Computed values

Compound & Symmetry & Theory & Result \\
\hline
Ba2STe & R-3m & r2SCAN & lattice constant a 4.751 Å; lattice constant c 23.45 Å; density 4.720 g/cm³; mean distance to the nearest neighbour 3.319 Å; shortest distance from S to its first shell of neighbours 3.268 Å; longest distance from S to its first shell of neighbours 3.268 Å \\
CoHfNiSi2 & I-4m2 & PBEsol & lattice constant a 3.688 Å; lattice constant c 9.630 Å; density 8.930 g/cm³; mean distance to the nearest neighbour 2.356 Å \\